First-principles data

| Compound | Symmetry | System | Theory | Result |
|---|---|---|---|---|
| PtAuGa2 | P-3m1, no. 164 | silicon dopant on a gallium site, 16.7% Si doping | r²SCAN | density of states within about 0.4 eV of the Fermi level 0.385 states/eV per atom |
| HfTa3C3 | R3m, no. 160 | - | r²SCAN | lattice constant a 3.159 Å; lattice constant c 30.79 Å |
| Li2NbF6 | P-31m, no. 162 | (11-20) surface plane, 9.9 Å thick | r²SCAN | work function 4.41 eV |
| Y2CI2 | R-3m, no. 166 | - | rSCAN | hole mass (harmonic mean over directions) 0.476 m_e |